Computed values

When SiBrI adsorbate on the silicon-terminated (112) face of tetragonal-phase MoSi2 is calculated with optB88-vdW//rev-vdW-DF2 (remark: the same calculation in rev-vdW-DF2 missed its lab check), the formation energy (against HBr(g), SiH4(g), HI(g) and H2(g)) is -2.49 eV.

When atomic Al adsorbed on Al-terminated γ-TiAl(110) is calculated with r2SCAN+rVV10//rev-vdW-DF2 (remark: the same calculation in rev-vdW-DF2 missed its lab check; the slab's lower magnetic state isn't used), the formation energy (against Al(s)) is 0.30 eV.